{"compound": "excess chlorine atom in a-Ta75Si25", "system": "in one cell, at the highest saddle of the easiest endless path, with nearby atoms Ta 2.31, Si 2.52, Ta 2.54, Ta 2.68, Ta 2.71 Å away", "method": "r²SCAN", "remark": "a learned potential made the glass", "imaginary frequency of Cl with host atoms frozen, lowest of three modes [cm-1]": 140, "Cl vibrational frequency (host atoms fixed, middle of three modes) [cm-1]": 210, "vibrational frequency ν_max of Cl (highest of 3 modes, fixed host) [cm-1]": 356}